DFT results

Compound	Functional	Stretched C–C distance of the dissociating bond in the transition state [angstrom]	Modulus of the imaginary harmonic frequency of the transition structure on a rigid slab [cm-1]	Total net Bader charge of the adsorbed species in the TS geometry [e]	ΔZPE‡ (forward) [eV]
ring-opening reaction of cyclo[C(C)CCHCHCH]* to adsorbed CCHCHCHCC over Ru(0001)	rev-vdW-DF2	1.97	356	-0.94	-0.06